Computed values

| formula | symmetry | theory | result |
|---|---|---|---|
| Cu8HgCd15In7BS32 | P1 | r²SCANh | E_f -0.70 eV atom⁻¹ |
| Hf2CI2 | P-3m1 | r²SCAN+rVV10 | V/N 22.2 Å3/atom |